α-cristobalite SiO2(101) with a single-silanol density of 4.9 nm⁻², band of the C-C stretch of CH3 bonded to C (the lower in wavenumber of 2 such; one mode per cell) at the reacting site after the step O-H* + Ru(EtCp)(dmpd) → O-Ru(dmpd)* + EtCpH (dmpd = 2,4-dimethylpentadienyl), cell area 1.6 nm² by rev-vdW-DF2 (remark: the product may have lower forms) → mean length of the stretching bonds 1.507 Å